formula & symmetry & functional & result \\
\hline
Rb$_3$MoO$_4$ & P2$_1$/c, No. 14 & r2SCAN+U & modulus of rigidity 9 GPa; Young's modulus 23 GPa \\
(012)-oriented CuSF surface & P$\bar{1}$, No. 2 & r2SCAN & γ$_{surf}$ 0.34 J/m2 \\
(010)-oriented TiSnO$_4$ surface & Pc, No. 7 & r2SCAN & VBM depth below vacuum 7.39 eV \\
PbCu$_2$O$_3$ & Pmmn, No. 59 & r2SCAN+U+rVV10 & modulus of rigidity 27 GPa; Young's modulus 70 GPa \\
RbNaAl$_2$(CN$_2$)$_4$ & P2$_1$2$_1$2, No. 18 & r2SCANh & ΔE$_f$ -0.56 eV/atom \\
Cs$_3$Al$_3$Si$_{20}$ & Pm$\bar{3}$n, No. 223 & r2SCAN & V/N 22.3 Å³ per atom \\
(100)-oriented MgGa$_2$GeN$_4$ surface & Cmc2$_1$, No. 36 & r2SCAN & γ$_{surf}$ 1.71 J/m2 \\
ordered Ta$_{0.5}$Nb$_{0.5}$S$_2$ & P$\bar{6}$m2, No. 187 & vdW-DF-cx & V/N 19.0 Å³ per atom \\